DFT results

Compound	Space group	System	Theory	Remark	Result
CoCp2 adsorbed on bare cubic TaN(100), distorted	-	coverage 0.65 per nm², intact	vdW-DF2	partly dissociated, with a bond stretched by over 18%; the thin slab distorts; the surface is metastable, as it has a lower form	d_min(Co_ads-Ta_surf) 2.46 Å
Ga in place of one Al atom in the top plane of the Al-terminated Al3Ta(110) surface	-	-	BEEF-vdW on rescaled rev-vdW-DF2 geometries	the same calculation in rev-vdW-DF2 missed its lab check on pure metals	ΔE_sub (Ga from GaH3(g) − 3/2 H2(g), Al to Al(s)) -1.52 eV; segregation energy relative to the equivalent site 5.3 Å below the surface (negative if this site is favored) -0.44 eV
TS1 (GaCl2(H2O)-SbH2 + HBr, Ga–Sb cleavage, GaSb cluster model, aq.)	-	3 further explicit waters, etchant at 1 mol/L, its parts already together, a path on which the metal first binds the new group; at this point: Ga-Br forms and Ga-O breaks	B3LYP-D4/C-PCM	-	d(Ga–Sb) for the bond to the leaving group 2.627 Å; imag. freq. (abs. value) 39 cm-1; length of the forming Ga–Br bond 3.068 Å; angle between the incoming and leaving groups at the reaction center 83 deg
non-crystalline Al2O3 with 7.2 surface OH groups per square nanometer	-	reaction O-H* + PH3 → O-PH2* + H2, supercell area 1.11 nm², p_gas = 10 Pa	transition-state theory on HSE06-D3(BJ)//r2SCAN+rVV10	r2SCAN+rVV10 missed its lab check on sticking probabilities; includes a surface proton's move; one patch of a glass that a learned potential made; other bonds change too; the slab has a lower form	log₁₀ of the net reaction rate per surface site (s⁻¹) at 150 °C, side reactions ignored -21.4; log₁₀ of the net reaction rate per surface site (s⁻¹) at 250 °C, side reactions ignored -17.2; log₁₀ of the net reaction rate per surface site (s⁻¹) at 350 °C, side reactions ignored -14.3; log₁₀ of the net reaction rate per surface site (s⁻¹) at 450 °C, side reactions ignored -12.2
one Hf atom adsorbed on suspended graphene with an SW(55-77) defect	-	-	rev-vdW-DF2 on r2SCAN+rVV10 geometries	the same calculation in r2SCAN+rVV10 missed its lab check	E_sheet + E_free atom − E_sheet+atom at the most stable site 3.69 eV; transition-state energy for penetration relative to the free atom -0.11 eV; relative energy of the deepest site (zero: adatom on pristine sheet) -2.07 eV; energy at the top of the pass-through path measured from the adatom state on the pristine monolayer 1.51 eV
rock-salt MgO supercell with 4 of its 16 Mg atoms replaced by Be	-	(111) epilayer with 0% biaxial strain, single SQS realization, P1 symmetry, pseudocubic lattice constants a ≤ b ≤ c	LDA	not checked against measurements; for one orientation of the dopants	cell length a 4.114 Å; b-axis lattice constant 4.115 Å; unit cell parameter c 4.144 Å; unit-cell volume per formula unit (V/Z) 17.52 Å3; largest cell-angle deviation Δθ_max from 90° 1.4 deg
gaseous SiH2(iPr)	-	name: dihydrido(isopropyl)silicon	ωB97X-D3(BJ)	-	centre-to-ligand Si–H distance 1.494 Å; centre-to-ligand Si–C distance 1.886 Å; θ(C–Si–H) 111 deg; angle H-Si-H 109 deg
perovskite-type CaHfO3	-	orthorhombic Pnma, pseudocubic axes a ≤ b ≤ c, single domain at 0 K, cell clamped at its zero-stress geometry	PBEsol	-	static dielectric constant ε0 in the a direction 40.9; total (electronic + ionic) dielectric constant along b 25.5; static dielectric tensor component εcc 25.5
Rh	Fm-3m, No. 225	unsupported (111) film with a thickness of 1.1 nm, made, 5-atomic-layer slab, ordered N adsorption on the top side at a coverage of 8 × 10¹⁴ atoms/cm²	r²SCAN	magnetic here, unlike the bulk, perhaps spuriously; the adsorbed layer is unstable against desorbing as molecules	relaxed interlayer distance between layers 1 and 2 from the top 2.283 Å; relaxed interlayer distance between layers 2 and 3 from the top 2.190 Å; relaxed interlayer distance between layers 3 and 4 from the top 2.181 Å
aqueous InCl2(H2O)-SbH2 + HF reaction (In–Sb cleavage, InSb cluster model)	-	with 3 extra explicit water molecules and 1 M etchant, route where the new group first attaches to the metal	ωB97M-V/SMD//B3LYP-D4	this method missed its lab check; the vibrations don't confirm a saddle; includes the metal's uptake of water; the metal may hold too few waters	TS3 free energy vs. free reactants (In-Sb bond rupture, 25 °C) 47.7 kJ/mol
amorphous-phase InGaZnO4	-	O atom (bonded to 1 In, 1 Ga and 1 Zn at 1.82 to 2.06 Å), non-defective cell, melt-quench realization 1	HSE06 on r2SCAN geometries	such values missed their lab check; a learned potential made the glass	¹⁷O NMR quadrupolar coupling parameter C_Q -4.75 MHz
C14 CaMg2	-	geometry optimized at the r²SCAN level	PBEsol + Boltzmann transport with a constant mean free path	the same calculation in r2SCAN missed its lab check	low-field Hall coefficient R0 for H ∥ a at T = 295 K 2.29 ×10⁻¹⁰ m³/C; initial slope dρ_H/dB of the ordinary Hall resistivity at 295 K for B ∥ c (negative if electron-like) 2.11 ×10⁻¹⁰ m³/C; direction-averaged ordinary low-field Hall coefficient RH at 295 K (negative for electrons) 2.23 ×10⁻¹⁰ m³/C
β-Si3N4(0001) with NH2 and NH coverages of 6.0 and 6.0 nm⁻²	-	band of the antisymmetric Si-C stretch of CH3 bonded to Si (mixed with the rock of CH3 bonded to Si; one mode per cell) at the reacting site after the step N-H* + SiMe3Cl → N-SiMe3* + HCl, 1.5 nm² per periodic cell	PBEsol	the product may have lower forms	bond length averaged over the stretching bonds 1.878 Å
Cu50Si50 in amorphous form	-	liquid-quenched, without atomic vibrations	PBEsol + Kubo-Greenwood	the same calculation in r2SCAN missed its lab check on glasses; a learned potential made the glass	residual electrical resistivity 127 μΩ·cm
bare monoclinic HfO2(-111)	-	F atom (in C5HF6O2; bonded to C; F-C 1.34 Å; one of 3 alike) of reacted hexafluoroacetylacetone (enol) (split into C5HF6O2 (on Hf) and H (on O)), coverage 0.76 per nm²	r2SCAN ΔSCF on r2SCAN+rVV10 geometries	not checked against measurements; other products may be lower	F 1s core-electron binding energy (CEBE) shift referenced to an isolated Hhfac molecule (F attached to C, 1.34 Å from the adjacent heavy atom) -0.93 eV; initial-state part of the F 1s shift (relative to F bonded to C in gaseous Hhfac, 1.34 Å from its heavy neighbour) 0.07 eV; final-state (screening) part of the F 1s shift (relative to F bonded to C in gaseous Hhfac, 1.34 Å from its heavy neighbour) -1.00 eV
substrate-free ZrO2 film with a thickness of 4 cation layers, cut parallel to the (001) plane of the polar Pca21 crystal	-	polar axis: c, cell area: 27 Å², adsorbed H2O: 2 per face, H⁺ moved from positive to negative face: 1	PBEsol on r2SCAN+rVV10 geometries	not checked against measurements	surface energy σ (mean of both faces, relative to the crystal and free H2O at 0 K) -0.29 J/m²; energy with respect to the bulk monoclinic (P21/c) phase and isolated H2O at 0 K -67.3 meV per cation; parent-crystal ΔE vs. bulk monoclinic (P21/c) 52.3 meV per cation
diamond cubic Si	-	substitutional Mn, charge 0, spin 3/2, about C3v symmetry, nucleus: Si with 3 Si at 2.33 to 2.36 Å and 1 Mn at 2.48 Å, 2.48 Å from the atom with the most spin, mean of 3 alike	DD-PBE0 on HSE06 geometries	may be spin-contaminated; the isotropic part lacks core polarization	²⁹Si isotropic hyperfine coupling constant 36.8 MHz; anisotropic ²⁹Si hyperfine constant b (A∥ = a + 2b) 6.99 MHz
copper ad-atom on a single freestanding sheet of 2H-phase MoSe2	-	-	dielectric-dependent range-separated hybrid r2SCAN	a charge is only barely stable	equilibrium charge state at midgap 1 e; highest thermodynamically stable charge state 1 e; minimum stable charge state -1 e
rutile TiO2 with 4 Ti replaced by Ta, plus 1 Ti vacancy, per 16 formula units	-	stress-free F222 structure, lowest-energy arrangement identified	r2SCAN+rVV10	not checked against measurements; the rutile cell can't hold a distortion that may lower it	calculated electronic band gap 2.21 eV
amorphous indium gallium zinc oxide with an atomic ratio of In:Ga:Zn = 1:3:6	-	Zn atom (bonded to 4 O at 1.94 to 2.09 Å), non-defective cell, melt-quench realization 3	HSE06 on r2SCAN geometries	such values missed their lab check; a learned potential made the glass	⁶⁷Zn quadrupole coupling C_Q (eQV_zz/h) 13.6 MHz
adsorbed iridium cluster of 4 atoms on clean MgO(100)	-	unreacted adsorbed state	HSE06+D3(BJ)//r2SCAN+rVV10	the same calculation in r2SCAN+rVV10 missed its lab check; the flat form isn't level	energy of the heaped or upright form less the flat-lying form -0.77 eV
the reaction MoO2Br2(g) + 3 SiH4(g) → Mo(s) + SiBr2(g) + 2 SiH3OH(g) + 2 H2(g)	-	-	rev-vdW-DF2	this method missed its lab check, putting depositions too far uphill	ZPE-uncorrected reaction energy (electronic energies only) -0.86 eV; Gibbs reaction energy at 200 °C, all gases at 1 bar each -1.48 eV; Gibbs reaction energy at 300 °C, all gases at 1 bar each -1.63 eV; Gibbs reaction energy at 400 °C, all gases at 1 bar each -1.79 eV
clean C54-TiSi2(001)	-	O atom (bonded to C, and to Ti of the surface) of intact adsorbed CoCp(CO)2, surface coverage 0.64 nm⁻²	RPBE ΔSCF on r2SCAN+rVV10 geometries	its lab check passed, but had no case like this; the thin slab distorts; the surface is metastable, as it has a lower form; at best metastable, as a reacted form is lower; a bond of the surface opens	O 1s core-level binding energy (CLBE, Fermi-level reference, aligned to one measured peak) 531.53 eV
gas-phase reaction GaHI2 → GaHI + I	-	-	a collision-limit estimate on r2SCAN-D4//PBE0-D3(BJ)	not checked against measurements	log₁₀ of the upper-bound high-pressure-limit rate coefficient in s⁻¹ at 200 °C -14.8; log₁₀ of the upper-bound high-pressure-limit rate coefficient in s⁻¹ at 300 °C -9.3; log₁₀ of the upper-bound high-pressure-limit rate coefficient in s⁻¹ at 400 °C -5.4
amorphous In-Ga-O with In:Ga = 1:2	-	In atom (neighbours O at 2.05, 2.16, 2.23, 2.28, 2.29, 2.33 and 2.56 Å; nearest metal Ga at 3.03 Å), non-defective cell, melt-quench realization 1	r2SCAN ΔSCF	not checked against measurements; a learned potential made the glass	In 3d core-level shift (CLS) from the mean In binding energy in the pristine film -0.11 eV
bare Ru(0001)	-	reaction ethanedithiol → C2H5S2* + H* (by C-H scission; ethanedithiol = 1,2-ethanedithiol), 1.01 nm² cell, gas at 10 Pa	transition-state theory on rev-vdW-DF2//r2SCAN+rVV10	this method missed its lab check on sticking probabilities; with estimated vibrations	log₁₀ of the net reaction rate per surface site (s⁻¹) at 150 °C, side reactions ignored 4.4; log₁₀ of the net reaction rate per surface site (s⁻¹) at 250 °C, side reactions ignored 4.4; log₁₀ of the net reaction rate per surface site (s⁻¹) at 350 °C, side reactions ignored 4.3; log₁₀ of the net reaction rate per surface site (s⁻¹) at 450 °C, side reactions ignored 4.3
vitreous Si4O5N2	-	reaction Si-N + NH3 → Si-NH2 + H-N of one molecule with one Si-N bond, lowest located in a site search for this bond type	r2SCAN on r2SCAN+rVV10 geometries	the same calculation in r2SCAN+rVV10 missed its lab check on reaction energies; a learned potential made the glass	ΔrE relative to the infinitely separated molecule and glass, negative if exoergic -1.66 eV
gas-phase reaction Pt(PF3)4 → Pt(PF3)3 + PF3	-	-	a collision-limit estimate on PBE0-D3(BJ)	not checked against measurements	log₁₀ of the upper-bound high-pressure-limit rate coefficient in s⁻¹ at 200 °C 7.6; log₁₀ of the upper-bound high-pressure-limit rate coefficient in s⁻¹ at 300 °C 10.0; log₁₀ of the upper-bound high-pressure-limit rate coefficient in s⁻¹ at 400 °C 11.6
Ir(111), with a quarter layer of O in fcc hollows (2×2)	-	surface O atom (bonded to H and Ir, and to Si of the adsorbate; donating an H bond to Cl; 1.0 Å above the adsorbate-free surface's top heavy atom) beside reacted SiHCl3 (split into Cl2Si (on Ir and O), H (on O) and Cl (on Ir)), coverage 0.98 per nm²	RPBE ΔSCF on r2SCAN+rVV10 geometries	its lab check passed, but had no case like this; other products may be lower	O 1s core-level binding energy (CLBE, Fermi-level reference, aligned to one measured peak) 531.57 eV
the gas-phase reaction Ti(MeCp)F3 → Ti(MeCp)F2 + F	-	-	a collision-limit estimate on CCSD(T)//PBE0-D3(BJ)	not checked against measurements	log₁₀ of the upper-bound high-pressure-limit rate coefficient in s⁻¹ at 200 °C -39.8; log₁₀ of the upper-bound high-pressure-limit rate coefficient in s⁻¹ at 300 °C -29.8; log₁₀ of the upper-bound high-pressure-limit rate coefficient in s⁻¹ at 400 °C -22.8
CuAl2	I4/mcm, No. 140	substitutional Ti-Ti pair on Al sites, theta-phase crystal structure, 96 atomic sites per supercell	r²SCAN	-	pair separation r(Ti–Ti) for the most stable structure identified 2.92 Å
[Cu(C6H4O2)2]²⁻(aq)	-	square planar, doublet, ligand bound by 4 phenolic O; ligand, in any protonation state: catecholate	ωB97M-V/SMD//B3LYP-D4 with no outer waters	-	Wiberg bond order from Cu to the ligand's phenolic O 0.23